Simulation summary

Within r2SCAN, the (100) surface plane of monoclinic GaInAuCa (C2/m) (t_film = 15.6 Å) is found to have a work function Φ of 3.19 eV. A neutral Al-on-Ga antisite defect in orthorhombic AlGa2In3As6 (Pmm2) (cell size N_atoms = 24) was studied in r2SCAN, where its average nearest-neighbor outward relaxation at the defect site equals -0.004 Å and its displacement d_max of the most displaced host atom equals 0.006 Å. The (11-20) surface plane of rhombohedral Cu4Ni3Co (R3m) (t_film = 3.7 Å) was studied in r2SCAN, where its work function Φ equals 4.42 eV. Within PBEsol, the (110) surface plane of tetragonal Al3FeSc4 (P4/mmm) (t_film = 11.3 Å) is found to have a density of states within about 0.2 eV of the Fermi energy of 0.821 states/eV per atom. Within HSE06, the (001) surface plane of orthorhombic PtTa (Pmma) (t_film = 19.9 Å) is found to have a density of states within about 0.2 eV of the Fermi energy of 0.616 states/eV per atom. A slab model of the (001) surface of Pd2MgAs (thickness: approx. 8 Å, indexing: ordered cell, substitution: Cd for outermost Mg) was studied in PBEsol, where its density of states within about 0.2 eV of the Fermi energy equals 0.467 states/eV per atom. Within r2SCAN, a S-for-O substitution (2-fold site) in monoclinic WZnO4 (1 in every 16 substituted) is found to have an a of 4.805 Å, a b-axis lattice constant of 6.610 Å, a lattice constant c of 4.819 Å, a d_avg (doped site to nearest atom) of 2.237 Å and a relative variation of the volume per atom of 16.14 %. Within r2SCAN+rVV10, Ru substituting for Rh in V7Rh (Im-3m) (1 in 4) is found to have a substitutional energy of 0.04 eV. In experiments on Mg2Ge (Fm-3m), the bulk modulus is 54.6 GPa (Voigt average from measured stiffnesses). antifluorite Mg2Ge (Fm-3m) was studied in r2SCAN, where its bulk elastic modulus equals 57 GPa. Within mBEEF, a Si-for-Al substitution in hexagonal Al2RhZr6 (P-62m) (1 in every 6 substituted) is found to have a density of states within about 0.4 eV of the Fermi energy of 0.971 states/eV per atom. Within HSE06, the (100) surface of Ni2SnSb (Pmmn) (11.9 Å film) is found to have a calculated Eg of 0.00 eV. Ag2Au3Sn (C2) was studied in mTASK, where its density of states within about 0.4 eV of the Fermi energy equals 0.263 states/eV per atom. Within HSE06, the (101) surface plane of tetragonal AlMo2Ti3 (P4/mmm) (t_film = 12.1 Å) (remark: doubtful: it includes the strain energy of another functional's geometry) is found to have a surface energy per unit area of 2.48 J/m2. Within HSE06, rhombohedral FeCr3 (R-3m) is found to have a net magnetization of 0.63 μB/atom. Measurements on bulk BaSi2 (orthorhombic BaSi2 type, Pnma) find a band gap of 1.3 eV (300 K, indirect). The (001) surface plane of SrSi2-type BaSi2 (t_film = 15.0 Å) was studied in r2SCAN, where its calculated Eg equals 0.00 eV. The (110) surface plane of tetragonal ZnSr2Ba (P4/mmm) (t_film = 8.4 Å) was studied in r2SCAN, where its work function Φ equals 2.47 eV. Within MACE-MPA-0 (machine-learned potential), a Ni-for-Pd substitution in cubic Al2CuPd (Fm-3m) (1 in every 8 substituted) is found to have a substitutional energy of 0.46 eV. Within BEEF-vdW, monoclinic WTi2ZrC4 (C2/m) is found to have a density of states within about 0.4 eV of the Fermi energy of 0.323 states/eV per atom. tetragonal BiSbO4 (I4_1/a) was studied in HSEsol+SOC, where its hole effective mass (harmonic mean over directions) equals 1.357 m_0 and its frequency of the highest optical mode at Γ in the computed cell equals 743.2 cm^-1. Within r2SCAN, the (11-20) surface plane of trigonal Al4N3P (P3m1) (t_film = 6.5 Å) is found to have a surface energy per unit area of 1.08 J/m2. Ti4TaV3C4 (R3m) was studied in r2SCAN, where its a equals 5.970 Å and its lattice constant c equals 14.45 Å. Within HSE06, a neutral Sb-on-Zn antisite defect in rhombohedral ZnK2Cs2Sb2 (R-3m) (28-atom host supercell, chemical potentials taken from the elemental phases) (remark: doubtful: it includes the strain energy of another functional's geometry) is found to have an energy of formation of 0.55 eV. Within r2SCAN+rVV10, the (0001) surface plane of rhombohedral CoMgO3 (R-3) (t_film = 9.0 Å) (remark: doubtful: it includes the strain energy of another functional's geometry) is found to have a surface energy per unit area of 1.13 J/m2. Bi substituting for S (site 3 of 3) in Zn5S3Te2 (R3m) (1 in 12) was studied in r2SCAN (remark: doubtful: the moment doesn't fit the electron count, so bands are partly filled on this k-mesh), where its total magnetization of the cell equals 0.556 μB and its maximum site-projected spin moment equals 0.108 μB.